First-principles data

Formula & Case & Method & Remark & Result \\
\hline
a-InGaO (In:Ga = 1:2) & O atom (bonded to 3 Ga; 3.66 Å from the defect) (the lower in coupling of 2 such) at interstitial H (charge -1; as a hydroxyl; nearest metals Ga at 2.4 Å, Ga at 2.4 Å, Ga at 2.5 Å, Ga at 2.7 Å and In at 2.9 Å) & HSE06 on r²SCAN geometries & such values missed their lab check; a learned potential made the glass; metals trap two of the electrons, and in HSE06 such forms are almost never as stable as charge +1; includes a lasting rearrangement of the glass & quadrupole coupling C_Q of ¹⁷O 5.08 MHz \\
a-GaZnO (Ga:Zn = 5:1) & O atom (neighbours Ga at 1.88 Å (which has 5 O), Ga at 1.88 Å (5 O), Ga at 1.93 Å (5 O); 3.79 Å from the defect) at interstitial H (charge -1; as H on metal; nearest metals Ga at 1.6 Å, Ga at 2.1 Å, Ga at 2.5 Å, Ga at 3.0 Å and Ga at 3.7 Å) & LAK on r²SCAN geometries & such values missed their lab check; a learned potential made the glass; usually not the lowest form at this charge; includes a lasting rearrangement of the glass & quadrupole coupling C_Q of ¹⁷O 4.13 MHz; field-gradient asymmetry η 0.36 \\
amorphous InGaZnO4 of low density (5.24 g/cm³) & O atom (bonded to 1 In and 2 Zn; to 1 In, 1 Ga and 2 Zn without the defect; 3.46 Å from the defect) at an O vacancy with one H 3.1 Å away (charge -1; as H on metal; the missing O was bonded to 1 In, 2 Ga and 1 Zn; the metals nearest to the vacant site are Zn at 1.6 Å, In at 2.0 Å, Ga at 2.3 Å, In at 3.2 Å and Ga at 3.4 Å) & HSE06 on r²SCAN geometries & such values missed their lab check; a learned potential made the glass; it may ionize in a larger cell; metals trap two of the electrons, and in HSE06 such forms are almost never as stable as charge +1 & quadrupole coupling C_Q of ¹⁷O 4.36 MHz \\
amorphous InGaZnO_x (In/Ga/Zn molar ratio 1/3/6) & O atom (bonded to 1 Ga and 2 Zn at 1.82 to 1.97 Å), quenched sample no. 6, free of defects & HSE06 on r²SCAN geometries & such values missed their lab check; a learned potential made the glass; the sign means little, as η is near 1 & quadrupole coupling C_Q of ¹⁷O -4.79 MHz \\
a-GaZnO (Ga:Zn = 1:1) & O atom (bonded to 2 Ga and 2 Zn at 1.89 to 2.11 Å), quenched sample no. 7, free of defects & r²SCAN & such values missed their lab check; a learned potential made the glass & quadrupole coupling C_Q of ¹⁷O 2.63 MHz; field-gradient asymmetry η 0.33 \\
amorphous Ga2O3 & O atom (bonded to 3 Ga at 1.84 to 1.99 Å) (the higher in coupling of 2 such), defect-free, quenched sample 8 & HSE06 on r²SCAN geometries & such values missed their lab check; a learned potential made the glass & quadrupole coupling C_Q of ¹⁷O 6.05 MHz \\
a-InZnO (In:Zn = 1:1) & O atom (bonded to 4 In; 3.91 Å from the defect) at an O vacancy with one H 4.6 Å away (charge -1; as H on metal; the missing O was bonded to 3 In and 1 Zn; the metals nearest to the vacant site are In at 1.7 Å, In at 2.3 Å, In at 2.5 Å, In at 2.5 Å and Zn at 3.5 Å) & r²SCAN & such values missed their lab check; a learned potential made the glass; it may ionize in a larger cell; metals trap two of the electrons, and in HSE06 such forms are almost never as stable as charge +1 & quadrupole coupling C_Q of ¹⁷O -2.31 MHz; field-gradient asymmetry η 0.55 \\
amorphous In-Ga oxide (In:Ga = 2:1) & O atom (bonded to 3 In and 1 Ga; 2.66 Å from the defect) at interstitial H (charge -1; as H on metal; nearest metals Ga at 1.6 Å, In at 2.5 Å, In at 2.8 Å, In at 3.0 Å and Ga at 3.2 Å) & LAK on r²SCAN geometries & such values missed their lab check; a learned potential made the glass; usually not the lowest form at this charge & quadrupole coupling C_Q of ¹⁷O 1.97 MHz \\
amorphous InGaZnO_x (In/Ga/Zn molar ratio 3/2/1) & O atom (bonded to 1 Ga and 2 Zn; 3.73 Å from the defect) at interstitial H (charge +1; as a hydroxyl; nearest metals Ga at 2.5 Å, In at 2.6 Å, Ga at 2.6 Å, In at 2.7 Å and In at 2.8 Å) & r²SCAN & such values missed their lab check; a learned potential made the glass & quadrupole coupling C_Q of ¹⁷O 5.42 MHz; field-gradient asymmetry η 0.24 \\
amorphous In-Ga-Zn oxide (In:Ga:Zn = 1:4:1) & O atom (bonded to 2 Ga and 1 Zn; 3.40 Å from the defect) at an O vacancy (charge 0; the missing O was bonded to 1 Ga and 2 Zn; nearest metals Zn at 1.5 Å, Ga at 1.7 Å, Zn at 1.9 Å, Ga at 3.2 Å and In at 3.6 Å) & LAK on r²SCAN geometries & such values missed their lab check; a learned potential made the glass; includes a lasting rearrangement of the glass & quadrupole coupling C_Q of ¹⁷O 5.44 MHz \\
a-InGaO (In:Ga = 1:5) & O atom (neighbours Ga at 1.83 Å (which has 5 O), Ga at 2.00 Å (5 O), In at 2.08 Å (6 O); 2.41 Å from the defect) at interstitial H (charge -1; as H on metal; nearest metals Ga at 1.5 Å, Ga at 2.7 Å, Ga at 2.8 Å, Ga at 2.9 Å and Ga at 3.1 Å) & r²SCAN & such values missed their lab check; a learned potential made the glass; usually not the lowest form at this charge & quadrupole coupling C_Q of ¹⁷O 6.24 MHz; field-gradient asymmetry η 0.24 \\
amorphous InGaZnO_x (In/Ga/Zn molar ratio 2/1/2) & O atom (bonded to 2 In and 2 Zn at 2.06 to 2.20 Å), quenched sample no. 5, free of defects & HSE06 on r²SCAN geometries & such values missed their lab check; a learned potential made the glass & quadrupole coupling C_Q of ¹⁷O 3.29 MHz \\